DFT results

- LaI [No. 194]: r2SCAN+rVV10 formation energy -1.50 eV/atom